With HSE06-D3(BJ)//r²SCAN+rVV10, we obtain for the reaction O-HfCl3* + H2O → O-HfCl2(OH)* + HCl (co-reactant's ligand exchange; following O-H* + HfCl4 → O-HfCl3* + HCl; the grafted Hf is bonded to two O and one OH of the surface) on a-Ta2O5 with 4.7 OH/nm² (A = 1.27 nm² per surface cell) (remark: r2SCAN+rVV10 missed its lab check on barriers; a lower path may exist; one patch of a glass that a learned potential made; other bonds change too; the barrier may be largely the molecule's release from another site) an E_a from the adsorbed state of 0.81 eV, an E_TS relative to separated reactants of -0.07 eV, a barrier for the back reaction out of an intermediate of 0.65 eV and an overall reaction barrier, maximum energy rise from any state to a subsequent state, including product desorption of 1.31 eV. Calculations on the exit-channel complex of the gas-phase GaF3 + Al(CH3)3 → Ga(CH3)F2 + Al(CH3)2F ligand exchange (spin singlet) with PBE0-D3(BJ)//ωB97X-D3(BJ) (remark: not checked against measurements) yield a H_rel (298 K, separated reactants as zero) of -314.1 kJ mol⁻¹. Calculations on O diffusion along the Σ3 (111)[1-10] symmetric tilt grain boundary in fcc Cu with RPBE (remark: the same calculation in r2SCAN missed its lab check) yield an O interstitial migration barrier along [1-10] of 0.52 eV and an O interstitial migration barrier along [11-2] of 0.52 eV. Calculations on a Mo atom (in Cl2MoO; bonded to O and 2 Cl, and to 2 N of the surface) of reacted MoO2Cl2 (split into Cl2MoO (on N) and O (on Si)) on Si(100)-2×1 surface saturated with H–Si–Si–NH2 dimers, all oriented the same way within a row (adsorbed at an areal density of 0.85/nm²) with PBEsol ΔSCF on r²SCAN+rVV10 geometries (remark: not checked against measurements; other products may be lower; less sure, as electrons probably drifted into a level that the hole pulls down; less sure for a transition metal in a compound) yield an E_B(Mo 3d5/2) − E_B(Mo 3d5/2, Mo bonded to 2 O and 2 Cl in MoO2Cl2 gas) of -5.56 eV. With r²SCAN+rVV10//rev-vdW-DF2, we obtain for Al(C2H5)3Cl* + RhCl2* -> Al(C2H5)2Cl* + Rh(C2H5)Cl2* on Al/Rh-terminated RhAl (110) (remark: the same calculation in rev-vdW-DF2 missed its lab check; the saddle is only one stage's, and another may be higher; DFT didn't follow the whole path) an activation energy relative to the separately adsorbed reactants of 0.80 eV. Calculations on Pb on the Al site (Pb_Al) in wurtzite AlN (charge state +1, free-carrier scattering neglected, defect concentration 1 × 10²⁰ cm⁻³, directionally averaged) with PBEsol (partly with r²SCAN force constants) + T-matrix and Boltzmann transport (remark: the same calculation in r2SCAN missed its lab check on dopants that give free carriers; the defect's scattering is probably a little low; from a small supercell, whose images affect the defect strongly) yield a phonon thermal conductivity at 200 K of 132 W/m·K, a phonon thermal conductivity at 400 K of 88.9 W/m·K and a phonon thermal conductivity at 600 K of 65.7 W/m·K. Calculations on the reaction Ti(N(CH3)2)3(Cp)* → Ti(N(CH3)2)2(Cp)* + N(CH3)2* on Al-terminated γ-TiAl(110) with r²SCAN+rVV10//rev-vdW-DF2 (remark: this method puts whole depositions too far uphill; the slab's lower magnetic state isn't used) yield a reaction energy at infinite separation of the adsorbed species of -1.65 eV. Calculations on N-covered NiAl(110) surface with Al/Ni termination (atomic N adlayer) (in-plane cell area 0.94 nm²) with rev-vdW-DF2 (remark: not checked against measurements; the surface itself rearranges; at best metastable in rev-vdW-DF2; may be far too high, as forms that rebuild the surface were set aside) yield a ΔE_f per adsorbate at 14.9 nm^-2 vs. N2(g), mean of 0.07 eV. With transition-state theory on rev-vdW-DF2//r²SCAN+rVV10, we obtain for the reaction O-H* + TiCl4 → O-TiCl3* + HCl on a-HfO2 (6.7 OH/nm²) (1.19 nm² supercell, gas pressure 10 Pa) (remark: this method missed its lab check on sticking probabilities; includes a surface proton's move; one patch of a glass that a learned potential made; the adsorbed molecule has a nearly broken bond) an Arrhenius activation energy referenced to the adsorbed state at 250 °C of 0.62 eV and a common logarithm of the forward reaction rate coefficient (per second, from the adsorbed state) at 250 °C of 6.9. Calculations on interstitial Ge (Ge_i) in diamond-cubic Ge (Fd-3m) (expt. lattice, Q = 0) with r²SCAN yield a Ge Bader charge (mean of 2 atoms, 6.4 Å from defect centre) of -0.01 e. With r²SCAN + defect scattering theory, we obtain for Ga on the Al site (Ga_Al) in Al2Cu (I4/mcm) (remark: not checked against measurements) an average residual resistivity per at.% over crystal directions, dilute limit of 0.412 μΩ cm per at.%, an a-axis residual resistivity per atomic percent in the dilute limit of 0.428 μΩ cm per at.% and a c-axis residual resistivity per atomic percent in the dilute limit of 0.380 μΩ cm per at.%. With HSE06 on r²SCAN+rVV10 geometries, we obtain for Zn-doped m-ZrO2 (P21/c), 6.25 cat% Zn, with 3.12% compensating O vacancies (relaxed lattice parameters and positions (zero stress), one Zr30Zn2O62 SQS, no configurational averaging) (remark: not checked against measurements) a calculated E_g (counting any defect levels) of 5.0 eV. With collision theory for hard spheres 5 Å across, we obtain for the oxidative addition reaction Mo(C6H6)(CO)2 + SiH4 → MoH(C6H6)(SiH3)(CO)2 in the gas phase (remark: not checked against measurements; no saddle was found, and the real rate may be far lower; one step's saddle wasn't found in DFT; may be far slower at low pressure) a base-10 logarithm of an upper limit to the limiting high-pressure rate constant k_∞ in cm³ molecule⁻¹ s⁻¹ at 100 °C of -9.4, a base-10 logarithm of an upper limit to the limiting high-pressure rate constant k_∞ in cm³ molecule⁻¹ s⁻¹ at 200 °C of -9.3, a base-10 logarithm of an upper limit to the limiting high-pressure rate constant k_∞ in cm³ molecule⁻¹ s⁻¹ at 300 °C of -9.3 and a base-10 logarithm of an upper limit to the limiting high-pressure rate constant k_∞ in cm³ molecule⁻¹ s⁻¹ at 400 °C of -9.3. Calculations on the reaction Ni(EtCp)2* → Ni(EtCp)* + (EtCp)* on Ni-terminated δ-Ni2Si(100) (axes b < a < c) with r²SCAN+rVV10//rev-vdW-DF2 (remark: the same calculation in rev-vdW-DF2 missed its lab check; the path may rise further; only an estimate, as no saddle converged) yield a barrier height from the adsorbed reactant to the transition state of 0.74 eV and an E_TS − E(gas-phase reactant) of -1.26 eV. With r²SCAN, we obtain for strontium-doped Hf0.5Zr0.5O2 in the polar Pca2_1 phase, Sr on 6.25% of cation sites with compensating V_O on 3.12% of O sites ((001) thin film under 0% epitaxial strain, equal biaxial, one Hf15Zr15Sr2O62 SQS supercell, single-domain, Cartesian 1 along the longest lattice vector of the polar cell, 3 along +P with fluorite as the zero of polarization) (remark: not checked against measurements) an e33 of -1.29 C/m², an e31 of -1.43 C/m², an e32 of -1.83 C/m², an e15 of -0.38 C/m² and an e24 of 0.52 C/m². With HSE06-D3(BJ)//r²SCAN+rVV10, we obtain for the reaction O-H* + Ru(EtCp)2 → O-Ru(EtCp)* + EtCpH (Ru(EtCp)2 = bis(ethylcyclopentadienyl)ruthenium) at a full inhibitor layer of benzotriazole (bound by benzotriazole + OH* → C6H4N3* + H2O; 2.1 per nm²) on amorphous SiO2 with 4.1 OH per nm² (1.45 nm² cell) (remark: not checked against measurements; one patch of a glass that a learned potential made; the separated products may be too high; the slab has a lower form) a reaction energy between isolated reactants and isolated products of 1.95 eV. With HSE06 ΔSCF on r²SCAN+rVV10 geometries, we obtain for a surface In atom (bonded to 4 O; 0.7 Å below the adsorbate-free surface's top heavy atom) beside reacted GaEt3 (split into C4H10Ga (on O) and C2H5 (on Ga)) on clean amorphous InGaZnO4 (adsorbed at an areal density of 0.86/nm²) (remark: its lab check passed, but had no case like this; one small patch, and a learned potential made the glass; other products may be lower) an In 3d5/2 BE shift from the substrate signal of 0.28 eV. Calculations on a (001) slab in vacuum with 6 cation layers cleaved from bulk θ-Al2O3 (space group C2/m) (2×1 slab supercell, top and bottom each binding 3 HF per 34 Å² cell, (hkl) in the 11.8 × 2.9 × 5.6 Å setting) with r²SCAN+rVV10 (remark: not checked against measurements) yield a tensile surface stress along the 5.81 Å in-plane lattice vector (compression negative) of -0.49 N/m, a surface stress component perpendicular to the 5.81 Å axis (positive in tension) of -0.01 N/m and a magnitude of the surface shear stress along the 5.81 Å cell edge of 0.01 N/m. Calculations on InGaZnO4 (R3m) with Ca on 25% of the Zn sites (3.1×10²¹ cm⁻³) (crystal with Ga and Zn in separate layers, periodic array of neutral dopants, at the undoped r2SCAN lattice, no spin-orbit coupling) with TASK on r²SCAN geometries (remark: not checked against measurements) yield a doping-induced valence band edge shift (aligned at the host cores) of -0.263 eV, a valence-band-edge spectral weight after doping of 79 %, a calcium character of the valence band edge of 1.8 %, a ΔE_CBM (doped minus undoped, host cores aligned) of 0.172 eV, an unfolded weight at the conduction band edge E_c of 93 % and a Ca contribution to the conduction band minimum of 0.6 %. Calculations on migration of the W interstitial in ZrHfO4 (Pc) (an ordered alloy, path: the lowest for long-range travel along one line, charge +2) with r²SCAN (remark: a rival form or path lies close; not checked against measurements) yield a migration volume (positive if pressure raises the barrier) of -3.6 Å3, a dE_m/dε for in-plane biaxial strain, (001) plane (ε > 0 in tension) of 211 meV/% and a change in migration barrier per unit tensile strain, uniaxial stress along [100] of 5 meV/%. Calculations on Mn on Hf's site in free-standing monolayer 1T-HfSe2 with HSE yield a q at E_F = E_VBM + E_g/2 of -1 e, a most positive stable charge state of 0.00 e and a lowest stable charge state of -2 e. Calculations on gaseous WPhF5 (name: pentafluoro(phenyl)tungsten) with ωB97M-V//ωB97X-D3(BJ) yield a C 2p character of the orbital vacated on vertical ionization of 97 % and an rms radius of the orbital vacated by ionization without geometry relaxation of 1.8 Å. Calculations on the gas-phase ion-pair formation e⁻ + OMCTS → C7H21O4Si4⁺ (SMILES C[Si]1O[Si](C)(C)O[Si](C)(C)O[Si](C)(C)O1) + CH3⁻ + e⁻ (parent molecule: octamethylcyclotetrasiloxane) with B2GP-PLYP-D3(BJ)//ωB97X-D3(BJ) (remark: not checked against measurements) yield a 0 K thermochemical limit for the reaction of 9.56 eV. Calculations on Pd on Si's site in β-Si3N4 (P63/m) with HSE (remark: less sure for a partly filled d or f shell; the host's gap may be too narrow) yield a (2-/3-) defect level above the top of the valence band of 3.97 eV, a (2-/3-) defect level below the bottom of the conduction band of 1.79 eV, a (3-/4-) defect level above the top of the valence band of 4.57 eV and a (3-/4-) defect level below the bottom of the conduction band of 1.20 eV. Calculations on subsurface interstitial H under the stepped Mo(321) surface (the most weakly bound atom of an adsorbed layer of 10.8 H atoms/nm² (6 per cell), with the others left on the surface, most stable site up to 2.15 Å deep) with rev-vdW-DF2 yield a perpendicular height of hydrogen measured from the outermost atoms of the clean surface of -0.72 Å, a nearest H–Mo separation of 1.80 Å, a nearest H–H distance for the H atom of 2.17 Å, a r(H···H) to the closest other H in the layer of 2.17 Å and a q_Bader(H) of -0.49 e. With HSE06 at r²SCAN's lattice, we obtain for F on C's site next to a vacancy of Si in 4H-SiC (P63mc) (4H polytype, charge -1, Cs symmetry) an interatomic distance d_F–Si from the defect F, averaged over 2 adjacent Si atoms of 1.906 Å. Calculations on a P–vacancy defect pair (P_Ge–Vac_Si) in zincblende SiGe (an ordered alloy, charge -1, spin 1, about C3v symmetry, nucleus: P with 3 Si at 2.30 Å, part of the defect, 3.72 Å from the atom with the most spin) with DD-PBE0 on HSE06 geometries (remark: the ground state is unsure) yield a N↑ − N↓ in the atom's Voronoi cell of 0.014 electrons. Calculations on CH3CH2CH3 on Si-terminated C54-TiSi2(111) with rev-vdW-DF2 yield an adsorbate C–C bond length of 1.53 Å. With PBE0-D3(BJ)//ωB97X-D3(BJ), we obtain for the gas-phase dissociative electron attachment e⁻ + ZnCl2(NCMe) → ZnCl2⁻ + MeCN (NCMe: acetonitrile) (remark: not checked against measurements) a 0 K thermochemical limit for the reaction of -0.52 eV. With harmonic transition-state theory on r²SCAN+rVV10//rev-vdW-DF2, we obtain for the reaction SiH3OCH(CH2N(CH3)2)(CH3)* → dmap* + SiH3* on Ni/Si-terminated NiSi(010) (axes b < a < c) (dmap: 1-dimethylamino-2-propoxide) (remark: the same calculation in rev-vdW-DF2 missed its lab check on barriers; the saddle has no imaginary mode on a rigid slab; the barrier may be too low, as DFT didn't follow the whole path; it probably has a faster way to split) a 200 °C forward rate constant, log10(k/s⁻¹) of 11.8, a 300 °C forward rate constant, log10(k/s⁻¹) of 11.9, a 400 °C forward rate constant, log10(k/s⁻¹) of 12.1 and a log10 of the reaction probability per incident gas molecule at 300 °C of 0.0. With HSE06 + transition-state theory with a kT/h prefactor, we obtain for a Ga dangling bond back-bonded to three N atoms near the interface of Si3N4 on the polar faces of GaN (0.6 Å into the GaN from interface 1, the Ga face, (0001), of GaN against Si3N4, total charge 0, reaction: Ga-H + HF → Ga-F + H2) (remark: one path at one site in one model; not checked against measurements) a log10 of the ZPE-corrected reverse rate constant in s⁻¹ at 125 °C of 2.2 and a log10 of the ZPE-corrected reverse rate constant in s⁻¹ at 400 °C of 6.8. With harmonic transition-state theory on r²SCAN+rVV10//rev-vdW-DF2, we obtain for the reaction Ru(EtCp)(dmpd)* → Ru(cyclo[C(CHCH3)CHCHCHCH])(dmpd)* + H* on Ru(0001) precovered with 10.1 H per nm² (1.59 nm² cell, dmpd: 2,4-dimethylpentadienyl) (remark: the same calculation in rev-vdW-DF2 missed its lab check on clean surfaces' barriers; the search may have missed a lower arrangement of the layer; any barrier to entering the layer is left out; may be too fast, as any rise to the separated fragments isn't counted) a common logarithm of the reaction probability per surface collision from the gas phase at 300 °C, layer blocking not included of 0.0.